{"compound": "Si(111), with one H on each top Si atom", "system": "etch step (*Si)3Si• + CH2F2(g) → (*Si)3SiF + CH2F(g) (the dangling bond taking F from CH2F2), 1.15 nm² cell", "method": "RPBE//r2SCAN+rVV10", "remark": "r2SCAN+rVV10 missed its lab check on barriers; semilocal DFT tends to lower or remove radicals' barriers", "intrinsic activation barrier (referenced to the adsorbed reactants) [eV]": 0.88, "transition-state energy minus the sum of the isolated reactant energies [eV]": 0.97, "Ea,rev (from adsorbed products) [eV]": 1.38, "effective activation energy Ea,eff (largest rise from any state to any subsequent state, desorption included) [eV]": 0.97}